We ran our DFT code (PBE) on the HKMG stack (TiC gate, 2.8 nm HfO2 HK, 0.4 nm SiO2 IL, contact plane containing 4 W, O plane containing 3 N) and found that its Vth is 0.107 V, its channel charge density is 10.1 10¹²/cm², its effective work function (EWF) is 4.31 eV and its work of separation W_sep is 6.44 J m⁻². We ran our DFT code (PBE) on TiN on 2.2 nm HfO2 and 0.4 nm SiO2, cap plane with 2 Al and 1 Zr, oxygen plane with 3 vacant, contact plane with 4 vacant and found that its Vth is 0.538 V, its log10 of the gate leakage J_leak is -5.24 A/cm², its channel charge density is 2.84 10¹²/cm², its effective work function (EWF) is 4.73 eV and its work of separation W_sep is 7.10 J m⁻². We ran our DFT code (LDA) on TaC on 1.2 nm HfO2 and 0.4 nm SiO2, cap plane with 1 Ta and 1 Ti, oxygen plane with 3 C and found that its Vth is 0.110 V, its channel charge density is 14.4 10¹²/cm², its effective work function (EWF) is 4.29 eV and its work of separation W_sep is 9.06 J m⁻². When the HfN/HfO2 (2.3 nm)/SiO2 (0.7 nm) gate stack with 2 Al in the cap plane, 3 vacancies in the oxygen plane, 4 vacancies in the contact plane and 2 O in the second plane is calculated with our DFT code (LDA), the Vth is 0.0207 V, the log10 of the gate leakage J_leak is -4.81 A/cm², the effective work function (EWF) is 4.23 eV and the work of separation W_sep is 6.26 J m⁻². We ran our DFT code (LDA) on WC/HfO2/SiO2 (t_HfO2 = 2.8 nm, t_SiO2 = 0.4 nm, O plane with 2 N) and found that its Vth is -0.0394 V, its log10 of the gate leakage J_leak is -5.01 A/cm², its channel charge density is 12.9 10¹²/cm², its effective work function (EWF) is 4.16 eV and its work of separation W_sep is 6.20 J m⁻². We ran VASP (PBE) on the HKMG stack (MoC gate, 2.5 nm HfO2 HK, 0.7 nm SiO2 IL, contact plane containing 4 Al, O plane containing 3 N) and found that its Vth is -0.568 V, its log10 of the gate leakage J_leak is -2.58 A/cm² and its effective work function (EWF) is 3.65 eV. We ran our DFT code (r2SCAN) on NbN on 1.4 nm HfO2 and 0.8 nm SiO2, oxygen plane with 1 C and 2 N, contact plane with 4 Hf, second plane with 4 C and found that its Vth is -0.274 V and its effective work function (EWF) is 3.93 eV. We ran drift-diffusion with the PBEsol barrier (HSE06 oxide band edges) on the ZrN/1.8 nm HfO2/0.7 nm SiO2 gate stack (cap plane: 1 Zr, O-plane vacancies: 3, contact-plane vacancies: 4) and found that its Vth is -0.0785 V and its channel charge density is 12.5 10¹²/cm².